Calculated properties

wurtzite zinc(II) oxide (space group P6₃mc), vacancy on the Zn sublattice, charge -1, spin 1/2, about Cs symmetry, nucleus: Zn with 4 O at 1.96 to 1.98 Å, 4.82 Å from the atom with the most spin, mean of 2 alike / PBEsol on HSE06 geometries (remark: the isotropic part lacks core polarization) / isotropic hyperfine coupling constant of ⁶⁷Zn -2.78 MHz / b(⁶⁷Zn) (hyperfine convention A∥ = a + 2b) 0.40 MHz